At the DFT-r2SCAN level, GaZn4Ag [F-43m] shows a wavelength of the reflectance dip of 690 nm and a reflectivity at the bottom of the spectral dip of 78 %. According to r2SCAN+rVV10 shifted to the HSE06 gap, ordered Cs0.5K0.5PbCl3 [R3] has a no(589 nm) of 1.95 and a c-axis refractive index at 589 nm of 1.93. At the r2SCAN+U+rVV10 level, Cs2MoI4Cl2 [P-1] shows a site-projected magnetic moment of Mo of 2.12 μB. At the DFT-r2SCAN level, RuMnNb2 [P4/mmm] shows a theoretical band gap of 0.00 eV. According to r2SCAN+rVV10, AuSrBa [I4mm] has a spectral width of the indefinite-permittivity range of 0.00 eV and a ⟨ε2^inter⟩ (800–2500 nm) of 21. According to DFT-r2SCAN, AuZn6Ga2 [Immm] has an avg. Bader vol. (Au) of 24.2 Å^3, an avg. Bader vol. (Zn) of 16.0 Å^3 and an avg. Bader vol. (Ga) of 18.5 Å^3. According to r2SCAN+rVV10, DyNd2Tl3S6 [C2/m] has a mh* (⊥ ab plane) of 0.22 m0, an a-axis hole effective mass of 0.53 m0 and a m*h,b of 0.53 m0. At the DFT-r2SCAN level, ZnCoSc2C [P4/mmm] shows an avg. Bader vol. (Sc) of 11.0 Å^3, an avg. Bader vol. (Co) of 16.3 Å^3, an avg. Bader vol. (Zn) of 24.1 Å^3 and an avg. Bader vol. (C) of 12.8 Å^3. At the r2SCAN+U level, NpTl2KBr6 [P2_1/c] shows a magnitude of the Np spin magnetic moment with spin-orbit coupling of 3.65 μB and a total spin mag. moment incl. SO coupling of 3.88 μB per formula unit. At the DFT-r2SCAN level, InNi8Sc3 [R3m] shows a shear modulus of 66.3 GPa, a Young's modulus (Y) of 175 GPa, a ν of 0.32, a density of 7.45 g/cc, a bulk modulus of 159 GPa and a universal anisotropy index (5G_V/GR + KV/KR − 6) of 0.35. According to r2SCAN+rVV10, MoCs3S3 [C2/m] has a density of states effective mass for electrons of 4.1 m0, an effective density of states in the conduction band at 300 K of 2.1e+20 cm⁻³, a CB1–CB2 separation of 0.00 eV, a mh* of 3.7 m0, a valence-band density-of-states effective mass of 5.1 m0 and a valence-band effective DOS at 300 K of 2.9e+20 cm⁻³. At the r2SCAN+U level, MnZnK2Cl6 [R-3] shows a dNN(Zn–Cl) of 2.46 Å, a dNN(Mn–Cl) of 2.53 Å and a dNN(K–Cl) of 3.15 Å. At the DFT-r2SCAN level, TaCoNiZn [F-43m] shows a site-projected magnetic moment of Co of 1.43 μB and a site-projected magnetic moment of Ni of 0.58 μB. According to DFT-r2SCAN, Pt3La2P [Fmmm] has an elastic stiffness constant C44 of 25.1 GPa, an elastic stiffness constant C55 of 26.4 GPa and an elastic stiffness constant C66 of 25.8 GPa. At the r2SCAN+U level, Rb2PuCl5 [Pnma] shows a dNN(Pu–Cl) of 2.75 Å and a dNN(Rb–Cl) of 3.27 Å. According to DFT-r2SCAN, PdRuLa2C [P4/mmm] has an abs. cross section per particle volume (small sphere in water, 400–700 nm) of 21 μm²/μm³ and an abs. cross section per particle volume (small sphere in water, 700–1350 nm) of 7.0 μm²/μm³. According to DFT-r2SCAN, PdRu5Y6 [Immm] has a ΔHf of -0.42 eV per atom. According to r2SCAN+rVV10, KCeHg2Br8 [P-1] has a valence-band effective DOS at 300 K of 2.1e+21 cm⁻³, an E(VB) − E(VB−1) in the spin channel of the valence-band maximum of 1.72 eV and a splitting between the highest spin-up and highest spin-down valence states of 1.73 eV. According to r2SCAN+rVV10, Sr2C2I [P-1] has a ΔHf of -0.73 eV per atom. According to DFT-r2SCAN, Sn2Pt4YLa [P-6m2] has a perceptual lightness L* of 69, an a* coordinate in CIELAB color space of 6, a CIELAB b* of 4 and a CIELAB chroma C* of 7. At the DFT-r2SCAN level, MoV2Ti [Immm] shows a d ln M/d ln V of 8.04 and a bulk modulus of 163 GPa. According to DFT-r2SCAN, BiSc3AsO [P2_1/m] has an abs. cross section per particle volume (small sphere in water, 400–700 nm) of 12 μm²/μm³ and an abs. cross section per particle volume (small sphere in water, 700–1350 nm) of 6.3 μm²/μm³. According to r2SCAN+U shifted to the HSE06 gap, La3TiO6 [Cmc21] has a theoretical E_onset − Eg of 0.12 eV, an absorption threshold for vertical transitions at α = 10 μm⁻¹ of 5.73 eV, a direct-transition absorption coefficient α(589 nm) of 6.2 per μm and an ideal PCE at 0.5 μm absorber thickness (direct transitions only) of 22.0 %. According to DFT-r2SCAN, NaCuCl2 [Pnma] has an a-axis hole effective mass of 2.7 m0, a hole effective mass along [001] of 6.5 m0 and a m*h,b of 8.7 m0.